Calculated properties

According to PBEsol, a neutral vacancy on the magnesium sublattice (6-fold site) in Ca3Mg7Zn2 in C2/m (36 atoms per supercell, pure elements as reference) has a formation energy of 1.05 eV.
At the PBEsol level, chlorine replacing oxygen (next to 2 Bi and 1 In) in InBiO4 in P2/c (on 1 of 16 sublattice sites) shows a substitution energy of 1.38 eV.
At the PET-MAD-S 1.6 (machine-learned potential) level, Ta5NbW6 in Immm shows a formation energy of -0.07 eV/atom.
According to HSE06, a neutral vacancy on the oxygen sublattice (next to 3 In and 2 Sc) in ScIn2GaO6 in Cm (30 atoms per supercell, pure elements as reference) (remark: doubtful: it includes the strain energy of another functional's geometry) has a formation energy of 4.62 eV.